DFT results

* As$_4$Ga$_3$In$_4$P$_3$ (R3m), -1.5% [0001] uniaxial strain: PET-OMat-S (machine-learned potential) atomic volume 25.6 Å^3/atom
* AlAsIn$_3$PSb$_2$ (Cm): MS2 (remark: doubtful: it includes the strain energy of another functional's geometry) formation enthalpy -0.18 eV per atom